{"formula": "Zr4Al3", "sg": "P6/mmm", "case": "V_Zr, site symmetry -6m2, multiplicity 2", "xc": "r²SCAN + dilute-defect thermodynamics with r²SCAN vibrations", "remark": "this method missed its lab check on diffusion in compounds; uses lower magnetic states in which it wasn't relaxed", "log10 of the equilibrium concentration per lattice site at 400 °C (stoichiometric crystal)": -27.9, "log10 of the equilibrium concentration per lattice site at 400 °C (0.2 at.% excess Al)": -24.4, "log10 of the equilibrium concentration per lattice site at 400 °C (0.2 at.% excess Zr)": -31.4}
{"formula": "RuSi", "sg": "Pm-3m", "case": "Si_Ru", "xc": "RPBE + dilute-defect thermodynamics with r²SCAN vibrations", "remark": "not checked against measurements", "log10 of the equilibrium concentration per lattice site at 400 °C (stoichiometric crystal)": -17.7, "log10 of the equilibrium concentration per lattice site at 400 °C (0.2 at.% excess Ru)": -21.5, "log10 of the equilibrium concentration per lattice site at 400 °C (0.2 at.% excess Si)": -13.9}
{"formula": "Pt2Si", "sg": "I4/mmm", "case": "Si_Pt", "xc": "r²SCAN + dilute-defect thermodynamics with r²SCAN vibrations", "remark": "not checked against measurements", "log10 of the equilibrium concentration per lattice site at 400 °C (stoichiometric crystal)": -20.7, "log10 of the equilibrium concentration per lattice site at 400 °C (0.2 at.% excess Pt)": -30.9, "log10 of the equilibrium concentration per lattice site at 400 °C (0.2 at.% excess Si)": -2.8}
{"formula": "Al5W", "sg": "P6322", "case": "V_W", "xc": "r²SCAN + dilute-defect thermodynamics with r²SCAN vibrations", "remark": "this method missed its lab check on diffusion in compounds", "log10 of the equilibrium concentration per lattice site at 400 °C (stoichiometric crystal)": -15.0, "log10 of the equilibrium concentration per lattice site at 400 °C (0.2 at.% excess Al)": -8.3, "log10 of the equilibrium concentration per lattice site at 400 °C (0.2 at.% excess W)": -23.0}
{"formula": "CuAl", "sg": "C2/m", "case": "V_Al, multiplicity 2, point symmetry C_2h, lattice angle β = 125°", "xc": "PBEsol + dilute-defect thermodynamics with r²SCAN vibrations", "remark": "the same calculation in r2SCAN missed its lab check on diffusion in compounds", "log10 of the equilibrium concentration per lattice site at 400 °C (stoichiometric crystal)": -8.3, "log10 of the equilibrium concentration per lattice site at 400 °C (0.2 at.% excess Al)": -8.9, "log10 of the equilibrium concentration per lattice site at 400 °C (0.2 at.% excess Cu)": -7.8}
{"formula": "Pd2Al3", "sg": "P-3m1", "case": "Al_i, non-split, open-site interstitial, lowest E_f of those found", "xc": "RPBE + dilute-defect thermodynamics with r²SCAN vibrations", "remark": "not checked against measurements", "log10 of the equilibrium concentration per lattice site at 400 °C (stoichiometric crystal)": -3.4, "log10 of the equilibrium concentration per lattice site at 400 °C (0.2 at.% excess Al)": -3.0, "log10 of the equilibrium concentration per lattice site at 400 °C (0.2 at.% excess Pd)": -3.8}
{"formula": "Rh", "sg": "Fm-3m", "case": "Rh_i, non-split, open-site interstitial, lowest E_f of those found", "xc": "r²SCAN + dilute-defect thermodynamics with r²SCAN vibrations", "remark": "not checked against measurements", "log10 of the equilibrium concentration per lattice site at 400 °C": -39.7}
{"formula": "Ti5Si3", "sg": "P63/mcm", "case": "Ti_Si", "xc": "RPBE + dilute-defect thermodynamics with r²SCAN vibrations", "remark": "not checked against measurements", "log10 of the equilibrium concentration per lattice site at 400 °C (stoichiometric crystal)": -10.8, "log10 of the equilibrium concentration per lattice site at 400 °C (0.2 at.% excess Si)": -23.9, "log10 of the equilibrium concentration per lattice site at 400 °C (0.2 at.% excess Ti)": -2.7}